Calculated properties

PdNiGe2 in Pmn21, (100) surface, 5.3 Å film by PBE => mean distance to the nearest neighbour 2.383 Å, distance between the film's outermost nuclei 3.610 Å, shortest distance between two atoms 2.328 Å